First-principles data

Calculations on Ag2SnGeCl6 (space group R3, #146) with r2SCAN+rVV10+SOC yield an electron effective mass of 1.01 m_e.

With PBEsol, we obtain for Cd3ZnTeS3 (space group Pmm2, #25) an electron effective mass of 0.10 m_e.

Calculations on Sr4CaTe5 (space group I4/mmm, #139) with r2SCAN+rVV10 (remark: doubtful) yield an electron effective mass of 0.35 m_e.

Calculations on Al3P2As (space group I-4m2, #119) with TASK (remark: doubtful) yield an electron effective mass of 0.32 m_e.

With r2SCAN, we obtain for Cs3FI2 (space group P-3m1) an electron effective mass of 0.40 m_e.

Calculations on Pb3In2O5Se (space group P4/mmm) with HSE12s yield an electron effective mass of 0.20 m_e.

With r2SCAN, we obtain for Sr2ZrPbO6 (space group Pm, #6) an electron effective mass of 0.67 m_e.

Calculations on Li2PbCl4 (space group C2/m, #12) with LAK yield an electron effective mass of 0.61 m_e.

Calculations on Cu2ZnI4 (space group P-42m, #111) with revTPSS (remark: doubtful) yield an electron effective mass of 0.24 m_e.

Calculations on ScSb2S4Br (space group C2/m) with r2SCAN (remark: doubtful) yield an electron effective mass of 0.47 m_e.

In the lab, SrO (Fm-3m) at ambient pressure shows an electron mass of 0.77 m_e (polaron, Hall mobility). Calculations on rock-salt SrO (space group Fm-3m) (at 16 GPa) with AM05 yield an electron effective mass of 0.47 m_e.

Calculations on BaAlGaSiSe6 (space group P1, #1) with PBEsol+D3 yield an electron effective mass of 0.42 m_e.

Calculations on SrAuSF (space group P4/nmm, #129) with BEEF-vdW yield an electron effective mass of 0.33 m_e.

With revTPSS, we obtain for Al3As2Sb (space group Imm2) an electron effective mass of 0.31 m_e.

With HSE06, we obtain for AgCuCdSnSe4 (space group I-4, #82) an electron effective mass of 0.09 m_e.

With r2SCAN, we obtain for Ba4SbTe2Br (space group I4/mmm, #139) (remark: doubtful) an electron effective mass of 0.38 m_e.

With HSE06, we obtain for GaB3As2PSb (space group Cm, #8) an electron effective mass of 0.30 m_e.

Calculations on BaSrTeBr2 (space group P2/m) with TASK yield an electron effective mass of 0.62 m_e.

With MGGAC, we obtain for Mg2Cd3ZnTe6 (space group C222, #21) an electron effective mass of 0.19 m_e.

With N12, we obtain for sodium tetraiodoaluminate (space group I-4, #82) an electron effective mass of 0.62 m_e.

With LDA, we obtain for ZrPbO4 (space group I4_1md, #109) an electron effective mass of 0.28 m_e.

With r2SCAN, we obtain for CaAgGaTe3 (space group Cm) an electron effective mass of 0.18 m_e.

With r2SCAN, we obtain for HfMnCoGe (space group F-43m) an electron effective mass of 1.65 m_e.

Calculations on Ba5N2S2 (space group C2/m, #12) with HSE06 yield an electron effective mass of 0.37 m_e.